compound; symmetry; functional; net moment [μB per atom]
K3TeSe2Cl; No. 38; r2SCAN+rVV10; 0.00
AgPtMg2; No. 225; r2SCAN+rVV10; 0.00
La3Ti2Ge4N11; P42bc; r²SCAN; 0.00
Si3B4O12; No. 220; HSE06; 0.00
VCu2LiO4; No. 121; r2SCAN+U; 0.00
(NH4)3RbGe4Br12; P1; r2SCAN+rVV10; 0.00
SnBi2AgTlSe2S3; No. 156; r2SCAN+rVV10; 0.00
NbTi3HfN5; No. 8; r²SCAN; 0.00
NbLiO3; No. 33; HSE06; 0.00
BiPdNiCs4P3; No. 38; r²SCAN; 0.00
RuZr5Sb3; No. 193; r²SCAN; 0.00
Nb3Ta10HfC7; No. 143; r²SCAN; 0.00